- TaSi$_2$ (tantalum silicide) (P6$_2$22, hexagonal), H interstitial, most stable site, H next to 2 Si and 2 Ta: r²SCAN minimum H-Si distance 1.86 Å, minimum H-Ta distance 1.90 Å, separation of the hydrogen atom from the closest ideal H-neighboring silicon lattice site 1.72 Å